Simulation summary

amorphous In-Ga-O with In:Ga = 2:1, O atom (bonded to 2 In and 1 Ga; 3.04 Å from the defect) at an O vacancy holding one H (charge -1; as H on metal; the missing O was bonded to 2 In and 2 Ga; nearest metals In at 1.9 Å, Ga at 1.9 Å, Ga at 2.1 Å, In at 2.6 Å and Ga at 3.5 Å) / r2SCAN (remark: such values missed their lab check; a learned potential made the glass; metals trap two of the electrons, and in HSE06 such forms are almost never as stable as charge +1) / ¹⁷O NMR quadrupolar coupling parameter C_Q 4.91 MHz / quadrupole asymmetry parameter η 0.27
zinc-blende SiGe (space group F-43m), Y on Si's site, an ordered alloy, charge 0, spin 1/2, about Cs symmetry, nucleus: Si with 4 Ge at 2.39 to 2.42 Å and 1 Y at 3.33 Å, 2.39 Å from the atom with the most spin / HSE06 (remark: sensitive to the k-mesh) / N↑ − N↓ in the atom's Voronoi cell 0.014 electrons / net s-electron spin within the atom's projector augmented-wave sphere 0.001 electrons / p contribution to the site's PAW-sphere spin magnetisation -0.002 electrons / atomic d spin population ρ_d (PAW sphere) 0.004 electrons
hydroxylated anatase TiO2(001) surface (4.7 terminal OH/nm²), C atom (in C7H20NSi, which has no bond to the surface; bonded to 3 H and C; 2.3 Å above the adsorbate-free surface's top heavy atom) of reacted SiMe3(NEt2) (turned into C7H20NSi (with H from the slab, with no bond to the surface)), adsorbate coverage of 0.78 per nm² / HSE06 ΔSCF on r²SCAN+rVV10 geometries (remark: not checked against measurements; the real surface's full reconstruction is left out; other products may be lower) / core-level C 1s binding-energy shift (relative to C bonded to 3 H and C in gaseous SiMe3(NEt2)) 0.56 eV
hexagonal La2O3 (space group P-3m1), F_O-V_O pair, charge -3, spin 1, on the O site with 6 La at a mean 2.73 Å and the O site with 4 La at a mean 2.39 Å, about C1 symmetry, nucleus: La with 5 O at 2.36 to 3.12 Å and 1 F at 2.94 Å, 3.84 Å from the atom with the most spin / DD-PBE0 on HSE06 geometries (remark: the ground state is unsure) / N↑ − N↓ in the atom's Voronoi cell 0.237 electrons
TaB2 (space group P6/mmm), O bound to the Ta vacancy, O coordinated by 2 B / r2SCAN (remark: the real crystal is probably full of vacancies, unlike this ideal one) / O LVM energy (lowest of 3 modes, fixed host) 62 meV / O LVM energy (middle of 3 modes, fixed host) 83 meV / highest O vibrational frequency ħω in the rigid-lattice approximation 88 meV
Ir (space group Fm-3m), decohesion at a (111) layer of lead atoms substituting for iridium, Pb areal density 3.91 nm⁻², i.e. 1 per 4 in-plane primitive cells, uncharged cell, interlayer spacing 2.22 Å at the cut / r2SCAN / ideal work of separation (rigid, fully separated) 3.989 J m-2
an extra Cl atom in amorphous Ir45Ta55, mean over cells / r2SCAN (remark: not checked against measurements; the glass itself settled at a site, which makes this unsure; a most stable site has a host atom moved to another place, and a lower one may have been missed; an unconverged hop may be higher; a site's energy may be too low, if the glass itself settled; a learned potential made the glass) / ZPVE correction to the diffusion activation energy 0.00 eV
rutile GeO2 (space group P42/mnm), Ga on Ge's site next to a vacancy of O, charge 0, spin 1/2, about Cs symmetry, nucleus: O with 2 Ge at 1.86 to 1.88 Å and 1 Ga at 1.89 Å, 1.86 Å from the atom with the most spin / HSE06 (remark: this charge is never the stable one) / ¹⁷O HFC principal value A_ii (lowest in magnitude) -118 MHz / principal component of A(¹⁷O) with the second-largest magnitude -118 MHz / ¹⁷O principal hyperfine coupling constant (largest in magnitude) -153 MHz / core correction A_1c to the ¹⁷O Fermi-contact hyperfine coupling 6.88 MHz
hydroxylated bixbyite Y2O3(111), with 3.1 bridging OH per nm², surface O atom (bonded to 3 Y, and to Zn of the adsorbate; 0.4 Å below the adsorbate-free surface's top heavy atom) beside the adsorbed product of the step O-H* + ZnEt2 → O-ZnEt* + C2H6, coverage 0.52 per nm² / r²SCAN+rVV10 (remark: the product may have lower forms) / minimum O–Y bond length 2.29 Å / longest O–Y bond length 2.39 Å / O–Zn(ads) bond length 2.18 Å
H-Ge(110) surface with each top Ge atom singly terminated, etch step (*Ge)(*GeH)2GeH + Br(g) → (*Ge)(*GeH)2Ge• + HBr(g) (Br• taking H), simulation cell of 1.36 nm² / RPBE//r²SCAN+rVV10 (remark: r2SCAN+rVV10 missed its lab check on barriers; a barrierless path may exist; a higher saddle may lie on the way; a lower path may exist; other bonds change too; semilocal DFT tends to lower or remove radicals' barriers; the etchant has already bound at the start; the saddle covers only a later part of the step; the saddle may be that of another motion; without the halogen atom's spin-orbit coupling) / transition-state energy relative to the separated reactants -0.54 eV
ZnEt2 adsorbed on hydroxylated α-Al2O3(0001), with 5.1 terminal OH and 5.1 bridging OH per nm², associative (non-dissociative) adsorption at 0.73 nm⁻² / r²SCAN+rVV10 / substrate deformation energy E_def,sub 0.33 eV / E_def(adsorbate) 0.14 eV / interaction energy between the deformed adsorbate and the deformed surface -1.25 eV / non-local van der Waals contribution to the adsorption energy -0.46 eV
rutile-structured TiO2 with 1 lead substituted for titanium and 2 interstitially incorporated hydrogen per 16 formula units, stress-free P1 phase, most stable arrangement tested, ideal rutile frame with a ≤ b, single-domain state at fixed strain and 0 K / r²SCAN+rVV10 with PBEsol's Born charges and ε∞ (remark: this method missed its lab check; the rutile cell can't hold a distortion that may lower it; undoped rutile TiO2 comes out much too soft) / minimum eigenvalue of the total (electronic + ionic) dielectric tensor 107 / second-largest eigenvalue of the total (electronic + ionic) dielectric tensor 115 / largest principal static dielectric constant 169
TaBr4F + HF → TaBr3F2 + HBr (gas-phase protonolysis) / ωB97X-D3(BJ) / Ta–Br bond distance (reacting bond, first reactant) 2.41 Å / Mayer bond order (MBO) of the reactive Ta–Br bond in the first reactant 1.21 / net charge on the Ta atom in reactant 1 by Hirshfeld partitioning 0.56 e / second reactant's reacting H–F bond length 0.93 Å / H-F Mayer BO (reacting bond, reactant 2) 0.97
IrO2 (space group P4_2/mnm), interstitial iodine (I_i) diffusion, slowest diffusion direction, parallel to the (001) plane / r²SCAN + harmonic transition-state theory (remark: not checked against measurements; the small cell strains the interstitial, raising its energy; in at least one functional the barrier is too small to resolve; most of the impurity would be trapped at vacancies, so a measured diffusivity would be lower; reaching this path from the most stable site may cost more) / log10 diffusivity (m²/s, T = 100 °C) -29.1 / log10 diffusivity (m²/s, T = 400 °C) -19.0 / log10 diffusivity (m²/s, T = 800 °C) -14.3 / diffusion activation energy Q (from the slope of the Arrhenius plot at 400 °C) 1.67 eV / base-10 logarithm of the Arrhenius prefactor for diffusion in m²/s at 400 °C -6.5
gaseous SiH3(OH), name: silanol / binary-encounter-Bethe (BEB) theory on G0W0 levels//ωB97X-D3(BJ) (remark: not checked against measurements) / peak position of the electron-impact ionization cross section 76 eV
pristine Mo(110), band of the bend of CH bonded to two C and two Mo (mixed with the C-C stretch of CH bonded to two C and Mo; the highest in wavenumber of 7 such; one mode per cell) at the reacting site before the step C5H5* → C5H4* + H* (earlier: Cp is adsorbed alone), in-plane cell area of 1.1 nm² / r²SCAN+rVV10 (remark: such values missed their lab check in r2SCAN+rVV10) / harm. freq. 1357 cm-1 / harmonic vibrational frequency upon H-to-D isotopic substitution 1232 cm-1
Pca2_1 ZrO2:(Y,Gd) with 3.12% Y and 3.12% Gd on the cation sublattice and 1.56% charge-compensating V_O on the O sublattice, stress-free, one Zr30YGdO63 SQS, monodomain, 1 = long axis, 3 = polarization direction with fluorite as the nonpolar reference / HSE06 (remark: not checked against measurements) / elastic stiffness coefficient c44 (Voigt notation) 83 GPa / elastic stiffness coefficient c55 (Voigt notation) 70 GPa / elastic stiffness coefficient c66 (Voigt notation) 107 GPa
ionization equilibrium [Sn(C5H7O2)(H2O)2]⁺ ⇌ H⁺ + [Sn(C5H7O2)(OH)(H2O)] in aqueous media, ligand, in any protonation state: acetylacetonate / ωB97M-V/SMD//B3LYP-D4 with 12 explicit outer waters plus a DLPNO-CCSD(T) correction found without them (remark: the same calculation in ωB97M-V/SMD missed its lab check; the method's mean absolute error on like measurements is 1.9 log units) / acid dissociation constant (pKa) at 25 °C 2.4
bixbyite In2O3 (space group Ia-3), Ti_In-O_i pair, charge state +1, C1 symmetry / r2SCAN / O-O bond distance at the defect site 1.461 Å / total magnetic moment (spin contribution) 0 μ_B
ZrN (space group Fm-3m), W randomly substituted for Zr, 24% of Zr sites, equivalent to 12.0 per 100 total lattice sites / PBEsol / closest W···W contact 2.69 Å / closest W···Zr contact 2.88 Å / closest W···N contact 2.09 Å / closest Zr···Zr contact 3.04 Å / closest Zr···N contact 2.15 Å / closest N···N contact 2.81 Å
bilayer of GaSe-type GaInS2 (S-In-Ga-S from the bottom) on SnSe2 in AbC CbbC stacking, site order bottom to top, uppercase = anion, coherently strained layers / optB86b-vdW (remark: not checked against measurements) / dipole potential step (upper vacuum relative to lower vacuum) 301.0 mV
Al (space group Fm-3m), interstitial P, under 1 bar each of PH3 and H2, if no compound forms / r²SCAN+rVV10 on rescaled r²SCAN geometries (remark: not checked against measurements) / log10 of the phosphorus solubility (atoms per host atom) at 100 °C -31.0 / log10 of the phosphorus solubility (atoms per host atom) at 400 °C -16.4 / log10 of the phosphorus solubility (atoms per host atom) at 800 °C -9.5
decomposition of adsorbed TaF5 to adsorbed TaF4 and adsorbed F on silicon-terminated TaSi2(10-12) with 15.7 preadsorbed silicon atoms per square nanometer, in-plane cell area 1.53 nm² / harmonic transition-state theory on rev-vdW-DF2 (remark: this method missed its lab check on clean surfaces' barriers; the surface itself rearranges; the layer rearranges into a lower form than its reference; an adsorbed state may be short-lived; the layer has a lower arrangement that the search missed; the layer is metastable) / log10 of the rate constant of the forward reaction in s⁻¹ at 200 °C 11.3 / log10 of the rate constant of the forward reaction in s⁻¹ at 300 °C 11.5 / log10 of the rate constant of the forward reaction in s⁻¹ at 400 °C 11.6
V_Si–H complex near the a-SiO2/a-InGaZnO4 interface, 1.8 Å into the a-SiO2 from interface 1 / HISS (remark: one site in one model; a metastable level in HSE06; the passivant doesn't stay bonded at the defect; the defect moves or rebonds away from this site; includes a wider rearrangement of the stack; an unsure charge correction; the same calculation in HSE06 missed its lab check) / E_t − E_v (-2/-3), a-InGaZnO4 1.49 eV